Simulation summary

At the r²SCAN level, an O vacancy (charge +1; the missing O was bonded to 2 In, 1 Ga and 1 Zn; nearest metals Zn at 2.2 Å, In at 2.3 Å, In at 2.3 Å, Ga at 2.5 Å and Zn at 3.3 Å) in amorphous InGaZnO4 (remark: not checked against measurements; a learned potential made the glass; the structure isn't a minimum in HSE06; it may ionize in a larger cell; this form is never the stable one in HSE06) shows an In, Ga and H hyperfine-induced ESR width (SD of the full spectrum about its centre) of 476.4 mT, a residual In, Ga and H hyperfine-induced ESR width without the dominant nucleus (SD of the full spectrum about its centre) of 20.1 mT and a PR_spin (fraction of cell, ≈170 atoms) of 0.043.